DFT results

Formula & Symmetry & System & Method & Remark & Result \\
\hline
near-interface Ga dangling bond backed by three N, SiO2 on the polar faces of Al0.25Ga0.75N & - & 0.6 Å into the Al0.25Ga0.75N from interface 1, the metal face, (0001), of Al0.25Ga0.75N against SiO2, total charge 0, reaction: among the atoms of Ga• + HCl, a step that breaks Ga-Cl, Ga-H, Ga-O and Cl-H and forms Al-Cl and O-H & r2SCAN meta-GGA & one path at one site in one model; a more direct path may be much lower; may include a change elsewhere in the stack; not checked against measurements & apparent activation energy relative to the separated neutral dangling bond and gas-phase HCl -0.33 eV \\
amorphous In-Ga-Zn oxide (In:Ga:Zn = 2:3:1) & - & Ga atom (bonded to 5 O; 3.98 Å from the defect) at an O vacancy (charge +2; the missing O was bonded to 1 In and 2 Ga; nearest metals Ga at 1.9 Å, Ga at 2.3 Å, In at 2.5 Å, In at 3.0 Å and Ga at 3.2 Å) & HSE06 on r2SCAN geometries & such values missed their lab check; a learned potential made the glass & ⁷¹Ga NMR quadrupolar coupling parameter C_Q 17.6 MHz \\
wurtzite AlN & P63mc & Ga on Al's site next to a vacancy of Al, charge 0, spin 3/2, about Cs symmetry, nucleus: Ga with 4 N at 1.92 to 1.95 Å, part of the defect, 3.75 Å from the atom with the most spin & HSE06 hybrid DFT & the isotropic part lacks core polarization & ⁶⁹Ga A-tensor eigenvalue of least magnitude -24.6 MHz; ⁶⁹Ga principal hyperfine coupling constant (second largest in magnitude) -27.7 MHz; ⁶⁹Ga A-tensor eigenvalue of largest magnitude -27.8 MHz \\
bare W(110) & - & C atom (in C6H14N; bonded to 3 H and C; one of 4 alike) of the adsorbed product of the step SiH3(NiPr2) → SiH3* + NiPr2*, coverage 0.88 per nm² & r2SCAN ΔSCF on r2SCAN+rVV10 geometries & not checked against measurements; the product may have lower forms & vacuum-referenced C 1s binding-energy shift (work function of the adsorbate-free surface added) vs. gas-phase SiH3(NiPr2) (C bonded to 3 H and C) -0.83 eV; carbon 1s binding energy shift excluding final-state relaxation (measured from C with 3 H and one C as bonded neighbours in SiH3(NiPr2) vapour, aligned to the vacuum level by adding the adsorbate-free work function) 1.33 eV; final-state term of the C 1s CLS (ref. C bound to 3 H and C in SiH3(NiPr2) gas, adsorbate-free surface WF added) -2.16 eV \\